Calculated properties

Calculations on InAlO3 in P63/mmc with HSE06 with spin-orbit coupling where it matters, at 300 K yield a density-of-states mass of the electrons in HSE06 of 0.30 mₑ.
With r²SCAN+rVV10, we obtain for BaMgGa2 in I41/amd a bulk modulus of 33 GPa.
Calculations on rhombohedral Br4 F2 Hf3 N6 S8 W4 Zr3 in R3 with DFT-HSE06 yield a calculated band gap of 2.02 eV.
With r²SCAN+rVV10, we obtain for ScInTe2 in R-3m a volume of 30.1 Å³/atom.
Calculations on tetragonal Ag2 Hg1 Si1 Te4 in I-4 with r²SCAN+rVV10 yield a net moment of 0.00 μB/atom.
Calculations on orthorhombic Mg8 O32 S7 W1 in Cmm2 with r²SCAN0 yield a volume of 11.2 Å³/atom.
With a fit to the RPA's screening (on r²SCAN's bands), we obtain for CsKAgSeBr in Cmc21 an inverse range of the screening of 1.14 Å⁻¹.
Calculations on monoclinic B11 N10 in P2/m (no spin) with DFT-r2SCAN yield an energy of formation of -1.21 eV/atom.
With r²SCAN+rVV10, we obtain for orthorhombic Ga1 Ge1 V1 in Fdd2 an energy of formation of -0.21 eV/atom.
Calculations on chalcopyrite CuBS₂ with DFT-r2SCAN yield an electronic permittivity by r2SCAN of 7.78.
With r²SCANh, we obtain for monoclinic Ag1 F32 K15 N16 O16 in Cm a calculated band gap with spin-orbit coupling of 2.88 eV, a density of 2.40 g/cm³ and an energy above competing phases of 25 meV/atom.
Calculations on triclinic Ca11 F72 La1 Pd11 Sc1 in P1 with DFT-r2SCAN yield a density of 3.89 g/cm³ and a cohesive energy of 4.08 eV/atom.
With DFT-r2SCAN, we obtain for RbNbB2O6 in Pna21 a density of 3.56 g/cm³, an energy above competing phases of -9 meV/atom and a cohesive energy of 6.37 eV/atom.
With DFT-r2SCAN, we obtain for a cubic Au4 Hg1 Sb12(211) slab in Im-3 a surface energy of 0.43 J/m2.
Calculations on a tetragonal F4 Li2 Zn1(110) slab in P4₁22 with DFT-r2SCAN yield a surface energy of 0.55 J/m2.
With DFT-r2SCAN, we obtain for a cubic C2 Hf1 Ta1(100) slab in Fd-3m a surface energy of 1.79 J/m2.
With DFT-r2SCAN, we obtain for rhombohedral K1 O8 P2 Sb1 in R-3 a volume of 14.0 Å³/atom.
Calculations on MnSc14HfO24 in P-1 with DFT-r2SCAN yield a bulk modulus of 179 GPa.
With DFT-r2SCAN, we obtain for triclinic Al1 In11 Mn1 Sb24 Sn6 Zn5 in P1 a density of 5.52 g/cm³, an energy above competing phases of 13 meV/atom and a cohesive energy of 2.69 eV/atom.
With DFT-r2SCAN, we obtain for hexagonal As2 Mg1 Zr1 in P6₃mc a density of 5.29 g/cm³, an energy above competing phases of 17 meV/atom, a cohesive energy of 4.28 eV/atom and a states at Fermi level of 0.23 per eV per atom.
Calculations on Cd2Zn2Ta2O9 in P-3c1 with DFT-r2SCAN yield an energy of formation of -2.23 eV/atom.
With DFT-r2SCAN, we obtain for an orthorhombic B1 N1 Zr4(211) slab in Imma a surface energy of 2.02 J/m2.
Calculations on a monoclinic Al1 I5 In2(20-1) slab in C2/m with DFT-r2SCAN yield a surface energy of 0.05 J/m2.
Calculations on Sc5AsS6 in P-1 with DFT-r2SCAN yield a density of 3.19 g/cm³ and an energy above competing phases of 33 meV/atom.